crystal	space group	system	method	E_vac − E_CBM [eV]
rhombohedral GaAlP2(11-20)	R3m	5.8 Å slab	LAK	4.92
monoclinic NaOH(110)	-	9.4 Å slab	hybrid DFT (HSE06)	1.24